Relaxed structures from a DFT study of Ni(EtCp)2 adsorbed on Al/Ni-terminated NiAl(110) precovered with 2.4 (EtCp) per nm²

They can include metastable forms and reference structures, such as a clean host or a free molecule. Learned potentials proposed many of the starting structures, and made any amorphous part.

A slab (Al56C42H54Ni57, net moment 2 μB), relaxed in rev-vdW-DF2 with the first 56 atoms held:
209
Lattice="14.112 0 0 -4.704 11.6418 0 0 0 32.5" pbc="T T F"
Ni 0 0 6
Ni 7.056 0 6
Al 4.704 0.832 6
Al 11.76 0.832 6
Ni 2.352 1.663 6
Ni 9.408 1.663 6
Al 0 2.495 6
Al 7.056 2.495 6
Ni 4.704 3.326 6
Ni 11.76 3.326 6
Al 2.352 4.158 6
Al 9.408 4.158 6
Ni 0 4.989 6
Ni 7.056 4.989 6
Al -2.352 5.821 6
Al 4.704 5.821 6
Ni 2.352 6.652 6
Ni 9.408 6.652 6
Al 0 7.484 6
Al 7.056 7.484 6
Ni -2.352 8.316 6
Ni 4.704 8.316 6
Al 2.352 9.147 6
Al 9.408 9.147 6
Ni 0 9.979 6
Ni 7.056 9.979 6
Al -2.352 10.81 6
Al 4.704 10.81 6
Ni 3.528 0 8.037
Ni 10.584 0 8.037
Al 1.176 0.832 8.037
Al 8.232 0.832 8.037
Ni 5.88 1.663 8.037
Ni 12.936 1.663 8.037
Al 3.528 2.495 8.037
Al 10.584 2.495 8.037
Ni 1.176 3.326 8.037
Ni 8.232 3.326 8.037
Al -1.176 4.158 8.037
Al 5.88 4.158 8.037
Ni 3.528 4.989 8.037
Ni 10.584 4.989 8.037
Al 1.176 5.821 8.037
Al 8.232 5.821 8.037
Ni -1.176 6.652 8.037
Ni 5.88 6.652 8.037
Al 3.528 7.484 8.037
Al 10.584 7.484 8.037
Ni 1.176 8.316 8.037
Ni 8.232 8.316 8.037
Al -1.176 9.147 8.037
Al 5.88 9.147 8.037
Ni -3.528 9.979 8.037
Ni 3.528 9.979 8.037
Al 1.176 10.81 8.037
Al 8.232 10.81 8.037
Al 11.757 0.855 10.031
Ni 2.349 1.647 10.044
Ni 9.385 1.705 10.049
Al -0.013 2.502 10.008
Ni 0.013 5 10.039
Al -0.014 7.486 10.012
Ni -2.352 8.324 9.97
Ni 4.707 8.318 10.049
Al 2.351 9.137 10.035
Al 4.699 10.822 10.012
Ni 9.387 11.638 10.036
Ni 7.005 0.001 10.073
Al 4.694 0.827 10.148
Al 7.046 2.503 10.107
Ni 4.709 3.315 10.066
Ni 11.747 3.37 10.064
Al 2.358 4.176 10.07
Al 9.407 4.178 10.146
Ni 7.092 5.008 10.059
Al 4.666 5.815 10.056
Al 11.741 5.825 10.077
Ni 2.335 6.632 10.133
Ni 9.384 6.632 10.114
Al 7.069 7.532 10.065
Al 9.389 9.15 10.052
Ni 0.004 10.004 10.099
Ni 7.057 10.013 10.129
Al -2.336 10.825 10.071
Ni 10.575 0.019 11.925
Ni 1.136 3.306 11.925
Ni -1.145 6.681 11.948
Ni 5.841 6.706 11.902
Ni 1.137 8.27 11.92
Ni -3.551 10.01 11.939
Ni 3.554 9.99 11.925
Ni 12.925 1.717 11.951
Al 5.87 4.235 12.03
Al 10.624 7.555 12.044
Al 8.24 0.785 12.053
Al 1.091 0.858 12.086
Al 3.477 2.517 12.055
Al 10.612 2.465 12.092
Al -1.134 4.179 12.124
Ni 3.462 5.018 12.133
Ni 8.213 8.434 12.056
Al -1.221 9.116 12.101
Ni 3.386 0.013 12.203
Ni 5.845 1.759 12.175
Ni 8.249 3.27 12.164
Ni 10.67 5.034 12.184
Al 8.161 5.929 12.19
Al 3.498 7.557 12.21
Al 1.225 10.712 12.186
Al 1.116 5.821 12.301
Al 5.838 9.198 12.271
Al 8.213 10.918 12.271
C 6.003 0.988 14.148
C 4.851 1.849 14.094
C 9.269 3.194 14.08
C 8.093 4.021 14.14
C 10.444 4.097 14.138
C 3.628 0.998 14.175
C 8.509 5.43 14.233
H 8.408 8.085 14.215
C 0.844 11.236 14.214
C -0.621 11.282 14.212
C 3.077 5.204 14.303
C 9.982 5.444 14.262
C 7.826 9.006 14.321
H 9.307 2.187 14.502
H 1.989 2.389 14.513
H 4.867 2.852 14.526
H 11.407 3.765 14.534
H 3.496 4.215 14.482
C 3.829 6.411 14.507
H 4.916 6.452 14.476
H 6.968 1.301 14.554
H 7.147 3.671 14.557
H 10.469 7.532 14.56
C 8.385 10.3 14.581
H -1.236 10.478 14.623
H 9.453 10.515 14.597
C 1.706 5.526 14.662
H -2.276 6.436 14.667
H 0.059 8.264 14.728
C 6.434 9.075 14.658
H 1.589 0.697 14.758
H 0.922 4.785 14.826
H 5.783 8.21 14.768
H 1.383 10.497 14.812
C 2.387 1.445 14.926
H 7.946 6.124 14.865
C 10.773 6.536 14.94
C 2.944 7.431 14.921
H 4.045 10.622 14.92
C 1.642 6.875 15.06
H 3.216 8.465 15.122
C 6.155 10.383 15.145
C 7.345 11.127 15.081
H 12.15 0.539 15.34
C 0.42 7.594 15.535
H -0.386 6.858 15.688
C 4.833 10.85 15.667
H 9.552 0.308 15.768
C 2.627 1.601 16.432
H 6.056 2.509 16.517
H 6.568 5.171 16.484
C 10.61 6.535 16.465
H 3.396 2.36 16.642
H 1.426 9.156 16.695
H 9.55 6.594 16.758
C 0.638 8.397 16.82
H 2.951 0.649 16.879
H 1.698 1.917 16.932
H 11.038 5.623 16.904
H -2.98 7.4 16.902
H 9.807 3.627 16.992
H 4.487 9.115 16.955
C 4.482 10.214 17.021
H -0.284 8.923 17.113
H 5.306 0.371 17.247
C 5.927 3.196 17.349
C 6.196 4.599 17.332
H 3.482 10.525 17.361
H 0.941 7.742 17.651
H 5.215 10.502 17.789
H 9.076 1.236 18.012
C 9.545 3.43 18.029
C 5.616 0.318 18.302
H 6.715 0.334 18.324
C 9.149 2.17 18.566
C 5.936 5.111 18.635
C 5.49 2.833 18.664
Ni 7.515 3.597 18.743
H 0.574 10.992 18.698
H 9.713 5.449 19.004
H 6.067 6.143 18.954
H 3.937 1.435 19.079
C 5.042 1.475 19.12
C 9.488 4.389 19.085
C 5.506 4.026 19.454
C 8.846 2.335 19.955
H 5.302 1.347 20.184
C 9.055 3.715 20.266
H 7.846 0.495 20.361
H 5.237 4.088 20.507
C 8.448 1.243 20.903
H 9.36 0.707 21.226
H 8.9 4.181 21.236
H 6.783 2.278 21.858
C 7.69 1.724 22.141
H 7.391 0.875 22.771
H 8.31 2.392 22.756

A slab (Al56C28H36Ni56), relaxed in rev-vdW-DF2 with the first 56 atoms held:
176
Lattice="14.112 0 0 -4.704 11.6418 0 0 0 32.5" pbc="T T F"
Ni 0 0 6
Ni 7.056 0 6
Al 4.704 0.832 6
Al 11.76 0.832 6
Ni 2.352 1.663 6
Ni 9.408 1.663 6
Al 0 2.495 6
Al 7.056 2.495 6
Ni 4.704 3.326 6
Ni 11.76 3.326 6
Al 2.352 4.158 6
Al 9.408 4.158 6
Ni 0 4.989 6
Ni 7.056 4.989 6
Al -2.352 5.821 6
Al 4.704 5.821 6
Ni 2.352 6.652 6
Ni 9.408 6.652 6
Al 0 7.484 6
Al 7.056 7.484 6
Ni -2.352 8.316 6
Ni 4.704 8.316 6
Al 2.352 9.147 6
Al 9.408 9.147 6
Ni 0 9.979 6
Ni 7.056 9.979 6
Al -2.352 10.81 6
Al 4.704 10.81 6
Ni 3.528 0 8.037
Ni 10.584 0 8.037
Al 1.176 0.832 8.037
Al 8.232 0.832 8.037
Ni 5.88 1.663 8.037
Ni 12.936 1.663 8.037
Al 3.528 2.495 8.037
Al 10.584 2.495 8.037
Ni 1.176 3.326 8.037
Ni 8.232 3.326 8.037
Al -1.176 4.158 8.037
Al 5.88 4.158 8.037
Ni 3.528 4.989 8.037
Ni 10.584 4.989 8.037
Al 1.176 5.821 8.037
Al 8.232 5.821 8.037
Ni -1.176 6.652 8.037
Ni 5.88 6.652 8.037
Al 3.528 7.484 8.037
Al 10.584 7.484 8.037
Ni 1.176 8.316 8.037
Ni 8.232 8.316 8.037
Al -1.176 9.147 8.037
Al 5.88 9.147 8.037
Ni -3.528 9.979 8.037
Ni 3.528 9.979 8.037
Al 1.176 10.81 8.037
Al 8.232 10.81 8.037
Ni 7.04 0.001 10.039
Al 4.707 0.855 10.03
Ni 9.397 1.637 10.046
Ni 2.339 1.705 10.045
Al 7.041 2.501 10.008
Ni 7.069 5.001 10.048
Al 11.723 5.812 10.048
Al 7.041 7.485 10.02
Ni -2.348 8.315 10.044
Ni 4.702 8.324 9.975
Al 9.405 9.131 10.032
Al -2.36 10.818 10.014
Ni 14.05 0 10.084
Al 11.744 0.822 10.144
Al 0 2.504 10.083
Ni 11.757 3.312 10.067
Ni 4.696 3.373 10.065
Al 2.36 4.182 10.141
Al 9.409 4.169 10.068
Ni 0.045 5.013 10.057
Al 4.687 5.829 10.084
Ni 2.336 6.636 10.115
Ni 9.387 6.623 10.14
Al 0.015 7.534 10.065
Al 2.336 9.152 10.055
Ni 0.001 10.013 10.131
Ni 7.065 9.998 10.085
Al 4.722 10.823 10.079
Ni 3.524 0.017 11.919
Ni 8.179 3.301 11.926
Ni -1.216 6.693 11.894
Ni 8.201 8.272 11.929
Ni -3.517 9.975 11.923
Ni 3.502 10.015 11.946
Al 1.198 0.771 12.042
Ni 5.867 1.721 11.956
Al 10.529 2.499 12.046
Al -1.174 4.215 12.008
Ni 5.912 6.687 11.964
Al 8.137 0.861 12.121
Ni 12.963 1.735 12.13
Al 3.559 2.466 12.09
Ni 1.204 3.262 12.139
Al 5.914 4.186 12.129
Ni 10.537 4.988 12.116
Al 3.57 7.56 12.067
Ni 1.16 8.439 12.055
Al 5.841 9.125 12.097
Ni 10.434 0.028 12.219
Ni 3.606 5.045 12.202
Al 1.107 5.936 12.182
Al 10.559 7.542 12.193
Al 8.266 10.706 12.204
Al 8.179 5.82 12.308
Al -1.225 9.19 12.27
Al 1.156 10.915 12.272
C 12.059 1.919 14.04
C 13.119 0.961 14.133
C 10.777 1.165 14.061
C 2.198 3.175 14.052
C 1.009 3.986 14.104
C 3.36 4.091 14.133
C 1.407 5.401 14.213
C 7.839 11.257 14.227
C 6.373 11.402 14.23
C 10.149 5.075 14.271
C 2.881 5.431 14.268
H 1.308 8.101 14.254
C 0.705 9.009 14.344
H -0.004 1.198 14.527
H 9.876 1.593 14.512
H 2.245 2.171 14.479
H 12.138 2.921 14.468
H 0.073 3.625 14.532
H 10.524 4.069 14.454
H -2.089 6.275 14.478
C 10.935 6.253 14.509
H 4.317 3.769 14.552
C 8.776 5.434 14.602
C -0.701 9.052 14.628
C 1.224 10.316 14.604
H 2.284 10.563 14.647
H 3.398 7.505 14.663
H -1.331 8.171 14.737
H 7.986 4.699 14.766
H 6.784 7.54 14.789
H 5.665 9.449 14.827
H -3.133 10.503 14.799
H 8.324 10.493 14.84
H 4.437 10.706 14.827
H 0.826 6.072 14.854
H 4.711 6.355 14.885
C 10.073 7.29 14.929
C 3.628 6.489 15.042
C 8.757 6.777 15.036
C -1.026 10.362 15.089
C 5.492 10.51 15.076
C 0.15 11.128 15.055
H 10.361 8.314 15.159
H 4.925 0.546 15.298
H 2.306 0.284 15.545
C -2.376 10.821 15.543
C 7.573 7.518 15.564
H 7.861 8.566 15.748
C 3.283 6.435 16.538
C 5.732 10.731 16.577
H 6.655 5.88 16.684
H 2.209 6.599 16.707
H 10.23 0.133 16.859
C 7.017 6.905 16.856
C -2.753 10.31 16.941
H 6.773 10.507 16.857
H 3.551 5.458 16.969
H -2.719 9.212 16.988
H 3.831 7.214 17.088
H 6.177 7.5 17.242
H 5.072 10.082 17.173
H -3.77 10.632 17.216
H 7.793 6.859 17.635
H -2.055 10.695 17.699
